DFT results

r2SCAN on HSE06 geometries predicts that Ir on Al's site in wurtzite AlN in P63mc (charge +1, spin 1/2, about C1 symmetry, nucleus: Al with 4 N at 1.87 to 1.88 Å, 3.25 Å from the atom with the most spin) (remark: the sign means little, as η is near 1) has a ²⁷Al CQ of 2.20 MHz. DD-PBE0 on HSE06 geometries gives the hydrogen-zirconium pair (Hᵢ–Zr_{Al}) in corundum (alumina) (charge -2, spin 1, about C3 symmetry, nucleus: Al with 6 O at 1.83 to 2.02 Å, 3.44 Å from the atom with the most spin, mean of 3 alike) a ²⁷Al CQ of -7.82 MHz and a ∫(ρ↑ − ρ↓) dV over the atom's Voronoi cell of 0.004 electrons.